Relaxed structures from a DFT study of Pd on Al's site in Al8SbAs7 (F-43m)

They can include metastable forms and reference structures, such as a clean host or a free molecule. Learned potentials proposed many of the starting structures, and made any amorphous part.

A periodic cell (Al31As28PdSb4, net moment 1 μB), relaxed in DD-RSH-CAM:
64
Lattice="0 11.485 0 -11.485 0 0 0 0 11.485" pbc="T T T"
As -8.714 2.788 0.033
Sb -5.766 5.721 0
Sb -11.364 0.118 0.135
Al -4.322 1.426 1.42
Al -1.529 4.407 1.4
Al -10.061 7.165 1.42
Al -7.081 9.955 1.404
Al -7.291 4.198 1.479
Al -4.245 7.239 1.475
Al -1.468 10.017 1.528
Pd -9.967 1.509 1.803
As -0.161 2.959 2.779
As -8.534 11.307 2.792
As -2.884 0.014 2.873
As -5.751 2.861 2.854
As -8.624 5.74 2.855
As -2.917 5.774 2.89
As -11.474 8.599 2.874
As -5.709 8.568 2.891
Al -7.276 1.46 4.177
Al -10.021 4.215 4.179
Al -1.447 1.464 4.281
Al -4.335 4.3 4.308
Al -7.184 7.153 4.309
Al -1.505 7.244 4.254
Al -10.027 10.029 4.291
Al -4.24 9.983 4.253
As -11.475 0.012 5.689
Sb -5.751 0.004 5.735
As -8.636 2.85 5.694
As -2.89 2.869 5.74
Sb -11.483 5.735 5.735
As -5.753 5.732 5.744
As -8.615 8.593 5.745
As -2.859 8.627 5.767
Al -10.062 1.425 7.148
Al -7.2 4.286 7.148
Al -1.511 4.248 7.234
Al -4.314 7.173 7.167
Al -7.238 9.976 7.235
Al -1.405 10.083 7.162
Al -4.247 1.504 7.263
Al -9.983 7.239 7.264
As -8.606 0.017 8.594
As -2.819 0.01 8.647
As -11.47 2.881 8.593
As -5.785 2.859 8.613
As -8.625 5.705 8.61
As -2.874 5.762 8.612
As -5.724 8.614 8.613
As -11.478 8.667 8.645
Al -1.447 1.556 10.044
Al -4.275 4.249 9.962
Al -7.236 7.213 9.962
Al -1.429 7.195 10.046
Al -9.931 10.036 10.042
Al -4.293 10.06 10.047
Al -7.21 1.431 10.081
Al -10.059 4.287 10.074
As -2.905 2.895 11.481
As -0.012 5.756 11.465
As -8.591 8.581 11.481
As -2.841 8.647 11.48
As -5.736 11.476 11.467

A periodic cell (Al31As28PdSb4, charge +3), relaxed in DD-RSH-CAM:
64
Lattice="0 11.485 0 -11.485 0 0 0 0 11.485" pbc="T T T"
As -8.672 2.813 0.002
As -2.882 2.877 0.022
As -0.005 5.762 0.001
As -8.609 8.603 0.022
As -2.832 8.654 0.012
As -5.723 11.481 0.001
Sb -11.327 0.158 0.087
Al -4.314 1.427 1.432
Al -1.476 4.37 1.385
Al -10.058 7.171 1.432
Al -7.115 10.009 1.385
Al -7.269 4.216 1.548
Al -4.255 7.23 1.46
Al -1.465 10.02 1.548
Pd -9.924 1.561 1.665
As -2.861 0.033 2.867
As -5.702 2.892 2.865
As -0.047 2.963 2.911
As -8.594 5.784 2.866
As -2.886 5.758 2.885
As -11.452 8.624 2.867
As -5.727 8.599 2.885
As -8.522 11.438 2.911
Al -7.224 1.597 4.241
Al -9.888 4.261 4.241
Al -1.506 7.265 4.225
Al -4.221 9.979 4.225
Al -1.454 1.412 4.343
Al -4.312 4.331 4.327
Al -7.154 7.174 4.327
Al -10.074 10.032 4.343
As -11.479 0.007 5.739
As -2.882 2.877 5.736
Sb -0.034 5.737 5.72
As -8.608 8.604 5.736
Sb -5.749 11.452 5.72
As -8.602 2.883 5.792
As -5.739 5.746 5.759
As -2.866 8.62 5.762
Al -10.062 1.423 7.167
Al -4.261 1.522 7.249
Al -7.158 4.327 7.201
Al -1.523 4.255 7.241
Al -9.963 7.224 7.249
Al -4.31 7.175 7.178
Al -7.23 9.963 7.241
Al -1.422 10.063 7.164
As -8.604 0.01 8.585
As -11.476 2.881 8.585
As -5.764 2.87 8.638
As -8.616 5.721 8.638
As -2.872 5.764 8.626
As -5.721 8.613 8.626
As -0.016 8.634 8.631
As -2.852 11.47 8.631
Al -7.158 1.363 10.039
Al -1.502 1.579 9.972
Al -4.252 4.249 9.983
Al -10.123 4.327 10.039
Al -7.237 7.234 9.983
Al -9.906 9.983 9.972
Al -1.439 7.188 10.067
Al -4.297 10.047 10.067
Sb -5.779 5.707 11.475

A periodic cell (Al31As28PdSb4, charge -1, net moment 2 μB), relaxed in DD-RSH-CAM:
64
Lattice="0 11.485 0 -11.485 0 0 0 0 11.485" pbc="T T T"
As -2.88 2.863 0.003
Sb -5.733 5.753 0.009
As -8.623 8.607 0.003
As -2.849 8.637 -0.001
Sb -11.377 0.109 0.106
Al -4.328 1.42 1.43
Al -7.271 4.215 1.427
Al -10.066 7.159 1.43
Pd -9.841 1.644 1.547
Al -1.419 4.265 1.452
Al -4.237 7.249 1.483
Al -1.45 10.037 1.475
Al -7.222 10.067 1.452
As -0.048 2.8 2.906
As -5.772 2.86 2.851
As -8.626 5.715 2.851
As -2.879 5.726 2.864
As -5.76 8.607 2.864
As -0.008 8.604 2.869
As -8.686 11.437 2.908
As -2.882 11.479 2.869
Al -7.284 1.47 4.22
Al -10.016 4.202 4.22
Al -1.504 7.223 4.244
Al -4.263 9.982 4.244
Al -1.463 1.42 4.332
Al -4.336 4.293 4.291
Al -7.193 7.15 4.291
Al -10.066 10.022 4.332
Sb -5.744 0.007 5.737
As -8.623 2.863 5.745
As -2.893 2.874 5.736
Sb -11.479 5.742 5.736
As -5.75 5.736 5.73
As -8.612 8.593 5.736
As -2.877 8.609 5.748
As -0.019 11.467 5.752
Al -10.066 1.421 7.172
Al -4.238 1.496 7.239
Al -1.502 4.247 7.225
Al -7.181 4.305 7.166
Al -9.99 7.248 7.239
Al -4.32 7.167 7.173
Al -7.239 9.984 7.225
Al -1.441 10.046 7.192
As -5.727 2.876 8.587
As -0.003 2.875 8.602
As -8.61 5.759 8.587
As -2.871 5.751 8.614
As -5.735 8.615 8.614
As -0.005 8.625 8.638
As -8.611 11.484 8.602
As -2.861 11.482 8.638
Al -7.168 1.455 10.017
Al -1.452 1.485 10.03
Al -10.031 4.319 10.016
Al -4.255 4.25 9.993
Al -7.236 7.231 9.993
Al -10.001 10.035 10.03
Al -1.431 7.167 10.069
Al -4.319 10.055 10.07
As -8.571 2.917 11.335
As -5.772 -0.001 11.484
As -0.002 5.715 11.483

A periodic cell (Al31As28PdSb4, net moment 1 μB), relaxed in HSE06:
64
Lattice="0 11.485 0 -11.485 0 0 0 0 11.485" pbc="T T T"
As -2.896 2.872 0.002
As -2.839 8.664 0.004
Sb -11.342 0.112 0.112
Al -4.343 1.417 1.42
Al -7.291 4.217 1.413
Al -1.433 4.287 1.42
Al -10.074 7.156 1.42
Al -7.2 10.025 1.437
Al -4.232 7.24 1.472
Al -1.447 10.034 1.525
Pd -9.763 1.533 1.554
As -5.797 2.85 2.833
As -0.027 2.788 2.826
As -8.626 5.723 2.837
As -2.894 0.004 2.868
As -2.889 5.711 2.86
As -5.745 8.591 2.866
As -0.017 8.574 2.881
As -8.724 11.32 2.922
Al -7.312 1.462 4.195
Al -9.997 4.199 4.195
Al -1.528 7.206 4.247
Al -4.26 9.977 4.242
Al -1.448 1.418 4.304
Al -4.352 4.279 4.281
Al -7.186 7.141 4.29
Al -10.105 9.958 4.387
As -8.629 2.854 5.729
As -2.893 2.863 5.715
As -5.747 5.729 5.724
Sb -0.005 5.719 5.717
Sb -5.761 11.482 5.72
As -8.604 8.568 5.755
As -2.878 8.612 5.752
As -0.029 11.468 5.75
Al -7.179 4.298 7.149
Al -10.072 1.418 7.159
Al -4.244 1.495 7.232
Al -1.523 4.248 7.21
Al -10 7.233 7.236
Al -4.322 7.167 7.165
Al -7.235 9.98 7.228
Al -1.446 10.054 7.193
As -8.605 0.013 8.588
As -5.742 2.87 8.584
As -0.001 2.89 8.578
As -8.601 5.759 8.568
As -2.875 5.76 8.606
As -5.724 8.623 8.613
As -0.007 8.639 8.643
As -2.846 0.006 8.66
Al -7.196 1.467 10.029
Al -1.44 1.549 10.033
Al -4.261 4.251 9.971
Al -10.056 4.362 9.981
Al -7.227 7.228 9.972
Al -9.941 10.021 10.013
Al -1.442 7.183 10.064
Al -4.325 10.069 10.076
As -8.671 2.917 11.335
As -5.793 0.004 11.483
Sb -5.739 5.744 11.475
As -0.015 5.733 11.469
As -8.612 8.586 11.483

A periodic cell (Al31As28PdSb4, net moment 1 μB), relaxed in DD-RSH-CAM:
64
Lattice="0 11.485 0 -11.485 0 0 0 0 11.485" pbc="T T T"
As -5.796 0.004 -0.001
As -2.897 2.872 0.002
As -2.837 8.667 0.005
Sb -11.333 0.12 0.115
Al -4.344 1.416 1.42
Al -7.295 4.214 1.411
Al -1.433 4.285 1.42
Al -10.075 7.155 1.42
Al -7.2 10.023 1.439
Al -4.229 7.241 1.472
Al -1.443 10.038 1.524
Pd -9.756 1.53 1.56
As -5.799 2.849 2.832
As -0.025 2.785 2.822
As -8.626 5.723 2.836
As -2.894 0.005 2.867
As -2.889 5.71 2.86
As -5.744 8.59 2.866
As -0.017 8.574 2.881
As -8.726 11.314 2.926
Al -7.314 1.461 4.193
Al -9.997 4.197 4.192
Al -1.529 7.206 4.247
Al -4.259 9.977 4.242
Al -1.447 1.419 4.303
Al -4.354 4.277 4.279
Al -7.186 7.14 4.289
Al -10.107 9.954 4.39
As -8.629 2.854 5.729
As -2.893 2.863 5.713
As -5.746 5.729 5.723
Sb -0.004 5.719 5.717
Sb -5.76 11.483 5.72
As -8.603 8.567 5.755
As -2.878 8.613 5.752
As -0.03 11.467 5.75
Al -7.179 4.297 7.148
Al -10.072 1.418 7.158
Al -4.242 1.496 7.234
Al -1.525 4.248 7.209
Al -10 7.234 7.238
Al -4.323 7.167 7.165
Al -7.235 9.98 7.228
Al -1.447 10.054 7.195
As -8.604 0.013 8.587
As -5.742 2.87 8.584
As -0.002 2.891 8.575
As -8.601 5.759 8.568
As -2.875 5.76 8.606
As -5.723 8.624 8.613
As -0.007 8.64 8.645
As -2.845 0.006 8.663
Al -7.197 1.469 10.029
Al -1.438 1.55 10.036
Al -4.261 4.252 9.971
Al -10.058 4.364 9.978
Al -7.227 7.229 9.972
Al -9.94 10.023 10.014
Al -1.443 7.184 10.065
Al -4.326 10.071 10.078
As -8.676 2.917 11.332
Sb -5.739 5.744 11.476
As -0.016 5.733 11.468
As -8.612 8.585 11.483
